DFT results

reaction Ir(hfac)* + O* → Ir* + CF3C(O)2CHC(CF3)O* on Ir(211), hfac: hexafluoroacetylacetonate
functional: rev-vdW-DF2
remark: this method puts whole depositions too far uphill
reaction energy E_rxn, non-interacting separate adsorbates: 1.03 eV

benzene adsorbed on β-Si3N4(0001) with 6.0 NH2 and 6.0 NH per nm², coverage 0.67 per nm², intact
functional: r²SCAN+rVV10
min. nonbonded d(H···N), H in adsorbate, N in surface: 2.75 Å

initial complex formed between HfCl₄ and H₂O₂ in the gas phase before protolytic cleavage to Hf(OOH)Cl₃ and HCl, singlet
functional: PBE0-D3(BJ)//ωB97X-D3(BJ)
remark: not checked against measurements
enthalpy minus the summed enthalpies of the isolated reactants, all at 298 K: -57.8 kJ/mol

melt-quenched amorphous InGaZnO₄ (quench rate 3 K/ps), O atom (bonded to 1 In, 2 Ga and 1 Zn; to 1 In, 1 Ga and 1 Zn without the defect; 2.47 Å from the defect) at interstitial H (charge -1; as H on metal; nearest metals In at 1.8 Å, Ga at 2.1 Å, Ga at 2.6 Å, Ga at 2.8 Å and Ga at 2.8 Å)
functional: LAK on r²SCAN geometries
remark: such values missed their lab check; a learned potential made the glass; usually not the lowest form at this charge; includes a lasting rearrangement of the glass
¹⁷O quadrupolar coupling constant C_Q: 1.67 MHz

elementary step CH₃CH₂CH₃* + * → CH₃CH₂CH₂* + H* on tetragonal WSi₂(112) with Si termination
functional: rev-vdW-DF2
remark: not checked against measurements
reaction energy E_rxn, non-interacting separate adsorbates: -0.86 eV

IrSi (Pnma), free-standing 0.42 nm thick (101) film, 6 atomic layers, both faces Ir-terminated and cut 0.21 Å above the next Si layer, 300 K, current along [10-1]
functional: RPBE on rescaled r²SCAN geometries
remark: not checked against measurements; partly reconstructed from the ideal cut
G_ball/W (ΔE_F = -0.2 eV): 2.14 G₀/nm
G_ball/W (ΔE_F = -0.1 eV): 2.18 G₀/nm
G_ball/W (ΔE_F = +0.1 eV): 1.78 G₀/nm
G_ball/W (ΔE_F = +0.2 eV): 2.41 G₀/nm

amorphous In-Ga-Zn-O (In:Ga:Zn = 2:1:1), O atom (bonded to 2 In and 1 Ga; 3.74 Å from the defect) at interstitial H (charge +1; as a hydroxyl; nearest metals Zn at 2.5 Å, In at 2.5 Å, In at 2.6 Å, Ga at 2.7 Å and In at 3.1 Å)
functional: r2SCAN
remark: not checked against measurements; a learned potential made the glass; without the cell's charged background, about 0.2 eV higher per unit of positive charge; with the core hole its sign may differ
initial-state chemical shift of the O 1s binding energy from its mean in the defect-free film: 0.22 eV
initial-state contribution to the O 1s binding energy shift, referenced to the same atom with no defect present: 0.17 eV

interstitial H in amorphous In-Ga oxide (In:Ga = 1:1), 180-atom sample no. 7
functional: DD-PBE0
remark: a learned potential made the glass; not checked against measurements
E_c − E(+1/-1) between the ground-state sites of the two charge states (q = -1: hydride only): -0.69 eV
CTL (+1/-1) depth from the CBM, most stable site at each charge: -0.26 eV

Ru (P63/mmc), free-standing 0.85 nm thick (0001) film, 4 atomic layers
functional: r2SCAN
electronic density of states at the Fermi energy, N(E_F): 1.31 states/(eV atom)

bare Si(100), with buckled dimers (p(2×2)) versus methylated amorphous SiO2 (a model of SiOCH), with 2.8 Si-CH3 and 1.4 OH per nm², initial uptake of SiH4 with no inhibitor, precursor at 10 Pa
functional: transition-state theory on optB88-vdW//r²SCAN+rVV10 (no better than guessing on published processes)
remark: r2SCAN+rVV10 missed its lab check on sticking probabilities; first steps on ideal surfaces, not a film's selectivity; one patch of a glass that a learned potential made; the limits are for a further step that takes 1 s or no time; the slab may have a lower form; this approach missed its lab check on selectivity
lower-bound log10 uptake selectivity (rate on bare Si over rate on SiOCH) at 600 °C: 6.2
upper bound of log₁₀ of the uptake rate on bare silicon relative to SiOCH at 600 °C: 7.3

the gas-phase ion-pair formation e⁻ + LuH → Lu⁺ + H⁻ + e⁻
functional: CCSD(T)//ωB97X-D3(BJ)
remark: not checked against measurements
thermochemical onset at 0 K: 7.64 eV

perovskite BaSnO3, (110) film at +2% biaxial strain, space group Ibam, pseudocubic axes a ≤ b
functional: PBEsol
remark: the same calculation in r2SCAN+rVV10 missed its lab check; its symmetry isn't settled; the gap is narrow, which makes responses unsure; r2SCAN+rVV10 missed a lab check of how strain shifts anatase's soft mode
soft-mode fraction of the ionic dielectric constant along a: 0.27
ratio of the soft-mode dielectric strength to the ionic permittivity along b: 0.27
soft-mode fraction of the ionic dielectric constant along c: 0.36